At the r²SCAN+rVV10 level, Ru2VSi (Fm-3m) shows a mean atomic volume of 12.7 Å^3/atom.